r²SCAN run on tetragonal Ni4SrGe2 in I4/mcm, tetragonal finished: modulus of the nickel nuclear quadrupole coupling e²Qq/h = 8.19 MHz, position of the highest-frequency peak in the nickel NQR spectrum = 4.23 MHz, Vzz at the Ge nucleus = -6.45 ×10²¹ V/m², asymmetry parameter of the electric field gradient at Ge = 0.70, modulus of the germanium nuclear quadrupole coupling e²Qq/h = 30.6 MHz, position of the highest-frequency peak in the germanium NQR spectrum = 4.89 MHz
r²SCAN run on hexagonal Al3PdSc3Ge2 in P-62m, hexagonal finished: modulus of the palladium nuclear quadrupole coupling e²Qq/h = 7.90 MHz, position of the highest-frequency peak in the palladium NQR spectrum = 2.37 MHz, Vzz at the Al nucleus = -1.63 ×10²¹ V/m², asymmetry parameter of the electric field gradient at Al = 0.35, modulus of the aluminum nuclear quadrupole coupling e²Qq/h = 5.78 MHz, position of the highest-frequency peak in the aluminum NQR spectrum = 1.69 MHz
r²SCAN run on monoclinic W2GdRbO8 in C2/c, monoclinic finished: modulus of the gadolinium nuclear quadrupole coupling e²Qq/h = 379 MHz, position of the highest-frequency peak in the gadolinium NQR spectrum = 196 MHz, Vzz at the W nucleus = 30.3 ×10²¹ V/m², asymmetry parameter of the electric field gradient at W = 0.73
r²SCAN+rVV10 run on orthorhombic KH2SI in Pmma, orthorhombic finished: modulus of the hydrogen nuclear quadrupole coupling e²Qq/h = 0.136 MHz, position of the highest-frequency peak in the hydrogen NQR spectrum = 0.107 MHz, Vzz at the S nucleus = -20.3 ×10²¹ V/m², asymmetry parameter of the electric field gradient at S = 0.67, modulus of the sulfur nuclear quadrupole coupling e²Qq/h = 34.0 MHz, position of the highest-frequency peak in the sulfur NQR spectrum = 18.2 MHz
r²SCAN run on monoclinic GdRb2CsF6 in C2/m, monoclinic finished: modulus of the rubidium nuclear quadrupole coupling e²Qq/h = 12.4 MHz, position of the highest-frequency peak in the rubidium NQR spectrum = 6.93 MHz, Vzz at the Gd nucleus = -3.09 ×10²¹ V/m², asymmetry parameter of the electric field gradient at Gd = 0.81, modulus of the gadolinium nuclear quadrupole coupling e²Qq/h = 94.9 MHz, position of the highest-frequency peak in the gadolinium NQR spectrum = 52.4 MHz
r²SCAN+rVV10 run on BNH2Br2 in Cmc21 finished: modulus of the nitrogen nuclear quadrupole coupling e²Qq/h = 0.542 MHz, position of the highest-frequency peak in the nitrogen NQR spectrum = 0.533 MHz, Vzz at the H nucleus = 3.04 ×10²¹ V/m², asymmetry parameter of the electric field gradient at H = 0.01, modulus of the hydrogen nuclear quadrupole coupling e²Qq/h = 0.210 MHz, position of the highest-frequency peak in the hydrogen NQR spectrum = 0.158 MHz
r²SCAN run on orthorhombic PbZnKRb in Amm2, orthorhombic finished: modulus of the potassium nuclear quadrupole coupling e²Qq/h = 1.17 MHz, position of the highest-frequency peak in the potassium NQR spectrum = 0.609 MHz, Vzz at the Zn nucleus = -11.7 ×10²¹ V/m², asymmetry parameter of the electric field gradient at Zn = 0.32, modulus of the zinc nuclear quadrupole coupling e²Qq/h = 34.5 MHz, position of the highest-frequency peak in the zinc NQR spectrum = 10.2 MHz
r²SCAN run on CsGe3TaO9 in P-6c2 finished: modulus of the germanium nuclear quadrupole coupling e²Qq/h = 26.1 MHz, position of the highest-frequency peak in the germanium NQR spectrum = 4.33 MHz, Vzz at the Ta nucleus = -8.23 ×10²¹ V/m², asymmetry parameter of the electric field gradient at Ta = 0.00, modulus of the tantalum nuclear quadrupole coupling e²Qq/h = 631 MHz, position of the highest-frequency peak in the tantalum NQR spectrum = 135 MHz